Calculated properties

Within rev-vdW-DF2, the band of the O-H stretch of OH bonded to Hf and Si (one mode per cell) at the reacting site after the step O-HfCl3* + NH3 → O-HfCl2(NH2)* + HCl (earlier: HfCl4 binds at O-H and loses Cl as HCl) on α-cristobalite SiO2(101) with 4.9 single silanols per nm² (1.6 nm² cell) (remark: not checked against measurements; the product may have lower forms) is found to have an absolute IR intensity A per cell (E-field perpendicular to the surface) of 9.5 km/mol.
The band of the skeletal bend at N bonded to two C, Hf and Si (mixed with the skeletal bend at Si bonded to N and three Si; Hf-N stretch of N bonded to two C, Hf and Si; one mode per cell) at the reacting site after the step Hf(NEtMe)4 → Hf(NEtMe)3* + NEtMe* on p(2×2) buckled-dimer reconstruction of clean Si(100) (in-plane cell area of 1.2 nm²) was studied in GGA-PBEsol (remark: not checked against measurements; the product may have lower forms; rough, from few k-points), where its IR intensity per cell summed over both in-plane directions equals 81 km/mol.